First-principles data

When [SnCl<sub>3</sub>(H<sub>2</sub>O)<sub>3</sub>]⁺(aq) (S = 0 state in an octahedral environment) is calculated with ωB97M-V/SMD//B3LYP-D4 with 12 explicit outer waters, the combined IAO charge of all outer-sphere H2O molecules is 0.64 e.
When Ge in place of one Al atom 2.1 Å below the Al/Co-terminated CoAl(110) surface is calculated with RPBE on rescaled rev-vdW-DF2 geometries (remark: the same calculation in rev-vdW-DF2 missed its lab check on pure metals), the energy to replace one aluminum atom with germanium using the elemental solids as reservoirs is 0.66 eV and the segregation energy relative to the equivalent site 4.1 Å below the surface (negative if this site is favored) is -0.22 eV.
When C_i near the SiO<sub>2</sub>/4H-SiC(11-20) interface (2.2 Å into the amorphous SiO2 from interface 1, bonded to 1 O + 1 Si at charge +2, bonded to 1 O + 2 Si at charge -2, Fermi level at the VBM of 4H-SiC, against graphite) is calculated with HISS (remark: one site in one model; includes a wider rearrangement of the stack; the defect moves or rebonds away from this site; not checked against measurements), the formation energy, charge state +2 is 3.72 eV.
We ran HSE06 ΔSCF on r²SCAN+rVV10 geometries on a surface In atom (bonded to 4 O and 2 F; 1.2 Å below the surface's top heavy atom; one of 3 alike) of fluorinated (111) surface of cubic bixbyite In<sub>2</sub>O<sub>3</sub> with 3.4 bridging F atoms per nm² (remark: its lab check passed, but had no case like this; its calibration, in a metal, may not carry over) and found that its vacuum-referenced In 3d5/2 core-level binding energy calibrated against one experimental peak is 450.40 eV.
When an isolated neutral Nb–Ir atom pair (CM-frame energies, classical scattering off the repulsive wall of the lowest electronic state found) is calculated with scalar-relativistic LDA (remark: not checked against measurements), the cross section for momentum transfer at an energy of 100 eV is 4.72 Å², the cross section for momentum transfer at an energy of 300 eV is 3.25 Å², the cross section for momentum transfer at an energy of 1000 eV is 1.95 Å² and the cross section for momentum transfer at an energy of 3000 eV is 1.09 Å².
We ran RPBE ΔSCF on r²SCAN+rVV10 geometries on a C atom (bonded to H, O and C, and to Ru of the surface) of intact adsorbed benzaldehyde on adsorbate-free Ru(0001) (θ = 0.99 nm⁻²) (remark: its lab check passed, but had no case like this) and found that its C 1s BE (vs. E<sub>F</sub>, one-point calibration to experiment) is 285.05 eV.
When Cu<sub>Ga</sub> in gallium nitride (GaN) (most favourable atomic arrangement for each defect charge) is calculated with DFT-HSE06 (remark: not checked against measurements), the lowest principal elastic dipole moment at charge -1 and E<sub>F</sub> = E<sub>v</sub> (positive sign: defect expands the lattice) is 1.2 eV, the intermediate principal component of the defect elastic dipole in charge state -1, Fermi energy at the valence-band maximum, positive for a defect that expands the host is 2.3 eV and the highest elastic dipole principal value for the defect with charge -1, Fermi level at the top of the valence band (expansion positive) is 2.3 eV.
When an isolated neutral Ca–As atom pair (unrestricted formalism, lowest electronic state obtained) is calculated with scalar-relativistic r²SCAN, the spin-squared expectation value ⟨S²⟩ at 1.8 Å is 0.76, the spin-squared expectation value ⟨S²⟩ at 2 Å is 0.76, the spin-squared expectation value ⟨S²⟩ at 2.2 Å is 0.76 and the spin-squared expectation value ⟨S²⟩ at 2.4 Å is 0.89.
When the electron-induced heterolytic cleavage TaI<sub>5</sub> → TaI<sub>4</sub>⁺ + I⁻ in the gas phase is calculated with r²SCAN-D4//ωB97X-D3(BJ) (remark: not checked against measurements), the thermodynamic threshold (T = 0 K) is 5.52 eV.
When diffusion of the interstitial H along the Σ5 (310)[001] symmetric tilt grain boundary in CsCl-type IrAl is calculated with RPBE (remark: not checked against measurements), the activation energy for migration along [001] is 0.32 eV, the activation energy for migration along [1-30] is 0.98 eV, the lowest-direction migration energy relative to bulk is -0.23 eV and the migration barrier in the easiest direction minus the bulk's, plus the segregation energy is -1.66 eV.
We ran DFT-HSE06 on CrB-type CaSi (Cmcm) (remark: not checked against measurements) and found that its Sharvin conductance per unit area through the (111) plane is 0.256 ×10¹⁵ S/m² and its mean ballistic G/A, averaged over all planes is 0.228 ×10¹⁵ S/m².
When H<sub>N</sub> in indium nitride (InN) is calculated with DD-RSH-CAM, the shortest H–In bond length, q = +2 is 2.26 angstrom and the Δr(H) from the lattice site, q = +2 is 0.08 angstrom.
We ran r²SCAN + T-matrix and Boltzmann transport on Si on P's site in zinc-blende BP (F-43m) (charge -1, no free-carrier scattering) (remark: this method missed its lab check on dopants that give free carriers; the change in the bonds probably reaches beyond the atoms calculated) and found that its phonon thermal conductivity at 300 K and a defect density of 1 × 10¹⁷ cm⁻³ is 473 W/mK, its k<sub>L</sub> (300 K, defect conc. 1e18 cm⁻³) is 472 W/mK, its lattice thermal conductivity at 300 K for a defect concentration of 1 × 10¹⁹ cm⁻³ is 470 W/mK, its 300 K lattice thermal conductivity at a defect density of 1E20 cm-3 is 445 W/mK and its κ<sub>L</sub> at 300 K with 1 × 10²¹ defects/cm³ is 335 W/mK.
We ran r²SCAN on HSE06 geometries on the H<sub>i</sub>-H<sub>i</sub> associate in monoclinic O<sub>2</sub>Zr (charge -1, spin 1/2, about C1 symmetry, nucleus: O with 4 Zr at 2.15 to 2.28 Å, 2.16 Å from the atom with the most spin) (remark: this charge is never the stable one; in a test radical the isotropic part was over 25% off the all-electron value) and found that its ¹⁷O isotropic hyperfine coupling constant is -3.12 MHz and its oxygen-17 anisotropic hyperfine constant b, defined by A∥ = a + 2b is -5.87 MHz.
When an O atom (bonded to 2 Ga and 2 Zn; 3.65 Å from the defect) at interstitial H (charge +1; as a hydroxyl; nearest metals Ga at 2.3 Å, Zn at 2.5 Å, In at 2.5 Å, Ga at 2.6 Å and Zn at 2.9 Å) in amorphous multicomponent oxide with In, Ga and Zn cations in a mole ratio of 2:1:2 is calculated with DFT-r2SCAN (remark: such values missed their lab check; a learned potential made the glass), the C_Q(¹⁷O) is 3.88 MHz and the asymmetry parameter of the nuclear quadrupole interaction is 0.68.
When the reaction O-H* + HfI4 → O-HfI3* + HI at a full inhibitor layer of acetylacetone (enol) (bound by Hacac + OH* → C5H7O2* + H2O; 3.3 per nm²) on a-HfO<sub>2</sub> (6.7 OH/nm²) (slab cell with a surface area of 1.19 nm²) is calculated with r²SCAN+rVV10 (remark: a surface atom is drawn up, over an unknown barrier; an unconfirmed saddle; one patch of a glass that a learned potential made), the partial charge of the reacting O atom at the transition state from Bader analysis is -1.26 e, the partial charge of the reacting H atom at the transition state from Bader analysis is 0.21 e, the partial charge of the reacting Hf atom at the transition state from Bader analysis is 2.34 e and the partial charge of the reacting I atom at the transition state from Bader analysis is -0.28 e.